DFT results

According to HSE, the Ti_i defect in 4H-silicon carbide (4H polytype, charge +2, spin 1, about C3v symmetry, nucleus: C with 4 Si at 1.78 to 1.90 Å, 3.99 Å from the atom with the most spin, mean of 3 alike) has a smallest-magnitude principal component of the carbon-13 HFC tensor of 4.23 MHz, an intermediate-magnitude principal value of the ¹³C hyperfine tensor of 4.27 MHz, a principal ¹³C hyperfine coupling constant of largest magnitude of 6.35 MHz and a core contribution to A_iso(¹³C) of -0.35 MHz. According to HSE, the (V_C–O_C) defect complex in cubic diamond (carbon) (charge -2, spin 1, about Cs symmetry, nucleus: C with 3 C at 1.49 to 1.50 Å, with the most spin) has a smallest-magnitude principal component of the carbon-13 HFC tensor of 110 MHz, an intermediate-magnitude principal value of the ¹³C hyperfine tensor of 110 MHz, a principal ¹³C hyperfine coupling constant of largest magnitude of 199 MHz and a core contribution to A_iso(¹³C) of -33.3 MHz.